Simulation summary

2H-silver cobalt oxide, (0001) in-plane biaxial strain of +1.5% by DFT (PBEsol) -> volume per atom 11 Å³ per atom
FeNiF4 (space group Cmmm) by DFT (PBEsol) -> unit-cell parameter a 6.613 Å, b-axis lattice constant 6.725 Å, c-axis lattice parameter 3.091 Å, D_calc 4.604 g/cm3, mean distance to the closest neighbouring atom 1.997 Å
La2GeCl2 (space group R-3m) by rev-vdW-DF2 -> shear modulus (VRH average) 15.56 GPa, Hill Young's modulus EH 39.13 GPa, elastic modulus C11 77.56 GPa, elastic modulus C12 22.21 GPa, elastic modulus C13 14.03 GPa
K2ZrMoSe6 (space group P4/mmm), P = 6 GPa by DFT (PBE) -> unit-cell parameter a 5.029 Å, c-axis lattice parameter 9.996 Å, D_calc 4.856 g/cm3, mean distance to the closest neighbouring atom 2.687 Å, avg. 1NN shell distance (Se site) 2.496 Å
Sn3Ge2 (space group P4/mbm), -0.5% uniaxial strain parallel to [110] by r2SCAN meta-GGA -> density of states within about 0.2 eV of the Fermi energy 0.430 states/eV per atom, strain energy per atom -0.023 meV atom⁻¹, uniaxial tensile stress (negative in compression) -0.037 GPa
Fe3Co (space group Cmmm), -0.8% uniaxial strain along [100] by DFT (PBEsol) -> volume per atom 11 Å³ per atom
InLiSe (space group P4/mmm) by MS2 -> density of states within about 0.2 eV of the Fermi energy 0.352 states/eV per atom
CdMnTe2 (space group Cm), (001) in-plane biaxial strain of +0.75% by mBJ -> magnetic moment per atom 0.0 μB per atom
WMo2N3 (space group P-3m1), (0001) in-plane biaxial strain of +2% by PET-OMAD-S (machine-learned potential) -> volume per atom 10 Å³ per atom
TiNb2TaSi4 (space group Pmm2), +2% uniaxial strain along [100] by DFT (PBEsol) -> volume per atom 15 Å³ per atom
NaZrAl4 (space group Pm) by PET-MAD-S 1.6 (machine-learned potential) -> bulk modulus 67 GPa
HfTi3C2N2 (space group Pmm2) by GFN1-xTB (tight binding) (remark: without LO-TO splitting) -> highest Γ-point phonon frequency 575 cm^-1
IrRh (space group P4/mmm), (001) in-plane biaxial strain of -2.25% by vdW-DF-cx -> volume per atom 14 Å³ per atom
umangite (Cu3Se2), (001) in-plane biaxial strain of +2% by DFT (PBE) -> density of states within about 0.2 eV of the Fermi energy 0.851 states/eV per atom, strain energy per atom 3.396 meV atom⁻¹, mean in-plane normal stress in the tension-positive convention 1.474 GPa
GaInY2N4 (space group P2/m) by DFT-LDA (remark: doubtful) -> electron band mass 0.24 m₀
Cu3Co2Ni (space group P-3m1) by EAM (force field) -> volume per atom 12 Å³ per atom